Simulation summary

crystal	symmetry	system	experimental value	theory	remark	result
AlN (wurtzite), Sc content 27.1% of cation sites	-	no applied stress, one SQS realization with cell contents Al$_{35}$Sc$_{13}$N$_{48}$	-	r2SCAN	-	cell length a 3.231 Å; lattice parameter c 5.021 Å
rock-salt SbSn	Fm$\bar{3}$m	-	a = 6.13 Å (NaCl type)	RPBE	without dispersion, so weakly bound layers or chains may lie too far apart	cell length a 6.247 Å
wurtzite GaN with Lu on 50% of the cation sites	-	stress-free, one quasi-random Ga24Lu24N48 cell	-	HSE06	not checked against measurements	cell length a 3.488 Å; lattice parameter c 5.248 Å
polar orthorhombic (Pca21) Hf0.5Zr0.5O2 with Ga on 3.12% of the cation sites and Ta on 3.12% of the cation sites	-	stress-free, one quasi-random Hf15Zr15GaTaO64 cell	-	HSE06	not checked against measurements	cell length a 5.259 Å; lattice constant b 5.033 Å; lattice parameter c 5.064 Å
Zn$_{0.67}$Mg$_{0.33}$O:Se (wurtzite, 2.08% of anion sites substituted)	-	no applied stress, one SQS realization with cell contents Zn$_{32}$Mg$_{16}$O$_{47}$Se	-	PBEsol	not checked against measurements	cell length a 3.260 Å; lattice parameter c 5.199 Å
perovskite BaTiO$_{3}$ supercell of 8 formula units with 2 Ti replaced by Y and 1 O removed	-	most stable configuration found, fully relaxed, P1 symmetry, pseudocubic a ≤ b ≤ c	-	LDA	not checked against measurements	a-axis length 4.038 Å; lattice parameter b 4.042 Å; c 4.078 Å; volume per formula unit 66.55 Å^3; ⟨B–X–B⟩ angle (B = octahedral cation, X = bridging anion) 170.0 degrees; maximum deviation from 90° of the angles between lattice vectors 0.2 degrees
rs-MgO (16-f.u. supercell, 2 Mg replaced with Sr)	-	one quasi-random cell, stress-free, space group Fmmm, pseudocubic axes a ≤ b ≤ c	-	r²SCAN+rVV10	not checked against measurements	a-axis length 4.341 Å; lattice parameter b 4.341 Å; c 4.348 Å; volume per formula unit 20.48 Å^3; maximum deviation from 90° of the angles between lattice vectors 0.5 degrees
Li/Sc co-substituted wurtzite ZnO with cation-site fractions of 16.7% Li and 16.7% Sc	-	no applied stress, one SQS realization with cell contents Zn$_{32}$Li$_{8}$Sc$_{8}$O$_{48}$	-	HSE06	not checked against measurements	cell length a 3.315 Å; lattice parameter c 5.011 Å